First-principles data

compound  space group  method  result
Zr₂Pt₃Si₄  Cmce, no. 64  r²SCAN  atomic volume 16 Å3/atom
K₄VS₄  P4₂/nmc, no. 137  r2SCAN+rVV10  magnetic moment per atom 0.1 Bohr magnetons per atom
Pd₂Au₆Bi  C2/m, no. 12  r²SCAN  ε″ (interband, 0.5 eV) 107; ε″ (interband, 0.75 eV) 83; ε″ (interband, 1 eV) 45; ε″ (interband, 1.25 eV) 28; ε″ (interband, 1.5 eV) 21; ε″ (interband, 2 eV) 15
ErTmO₂Se  P2₁/m, no. 11  r²SCAN  average Bader charge of Er 2.11 e; average Bader charge of Tm 2.11 e; average Bader charge of O -1.41 e; average Bader charge of Se -1.41 e
SbBrO₂F₆  P2/c, no. 13  r2SCAN+rVV10 shifted to the HSE06 gap  index of refraction along b at a wavelength of 589 nm 1.59; index of refraction at 10° to the a-axis for a wavelength of 589 nm 1.62; n(589 nm) nearly ⊥ ab 1.89
Sr₂Pt₃ZnGa₄  P4̄m2, no. 115  r²SCAN  number of electrons in occupied 4p states per Ga atom 2.4; occupied Ga 4p band centre relative to E_F -3.10 eV
dolomite-type MgCd(CO3)2  R-3  r²SCAN  m_h* (ab plane) 2.5 mₑ
Y2Rh2Ge  C2/c  r²SCAN  plasma energy ħω_p 3.00 eV; √⟨v_F²⟩ 3.28 ×10⁵ m/s; electrical resistivity times electron MFP 19.3 ×10⁻¹⁶ Ω m²; lowest plasma frequency ω_p 2.17 eV; largest intraband plasma frequency 3.75 eV; product of bulk resistivity and mean free path (ρ_0λ) along the optimal axis 13.4 ×10⁻¹⁶ Ω m²
Hf4AuZn  P4/mmm  r²SCAN  perceptual lightness L* 77; a* value 5; CIE 1976 b* coordinate -3; chroma in the CIE L*a*b* colour space 6
Sc₃HfIr₁₂  P4/mmm, no. 123  r²SCAN  formation energy -0.7 eV atom⁻¹
Zr₄AuN₂  Cmcm, no. 63  r²SCAN  number of electrons in occupied 4d states per Zr atom 2.8; occupied Zr 4d band centre relative to E_F -2.52 eV; number of electrons in occupied 5d states per Au atom 9.4; occupied Au 5d band centre relative to E_F -5.51 eV; number of electrons in occupied 2p states per N atom 4.1; occupied N 2p band centre relative to E_F -4.70 eV
Ru₂MnGa  P4/mmm, no. 123  r²SCAN  number of electrons in occupied 4d states per Ru atom 7.4; occupied Ru 4d band centre relative to E_F -2.33 eV; number of electrons in occupied 3d states per Mn atom 5.5; occupied Mn 3d band centre relative to E_F -2.86 eV; number of electrons in occupied 4s states per Ga atom 1.0; occupied Ga 4s band centre relative to E_F -7.38 eV
La₂CuAl₃  P6₃/mmc, no. 194  r²SCAN  ε_1 at 633 nm -2.7; absorptive part ε_2 of the complex permittivity for 633 nm light 30
HfTa₃V₈  P3m1, no. 156  r²SCAN  ε″ (interband, 0.5 eV) 81; ε″ (interband, 0.75 eV) 58; ε″ (interband, 1 eV) 49; ε″ (interband, 1.25 eV) 40; ε″ (interband, 1.5 eV) 38; ε″ (interband, 2 eV) 37
Gd(SH)₂Cl  P2₁/m, no. 11  r2SCAN+rVV10  magnitude of C_Q(Cl) 8.71 MHz; highest-frequency Cl NQR line 4.58 MHz
C8H2Cu2N12O  C2/c  r2SCAN+rVV10  elastic stiffness constant C11 48.2 GPa; elastic stiffness constant C12 19.5 GPa; elastic stiffness constant C13 24.9 GPa; elastic stiffness constant C22 30.8 GPa; elastic stiffness constant C23 20.4 GPa; elastic stiffness constant C33 32.1 GPa